Computed values

- S diffusion along the symmetric tilt grain boundary of hcp Ru with boundary plane (11-24) and tilt axis [1-100]: DFT-r2SCAN (remark: this method missed its lab check; may depend on the cell's width) Em of the S–vacancy complex on Ru sites, ∥ [22-4-3] 1.57 eV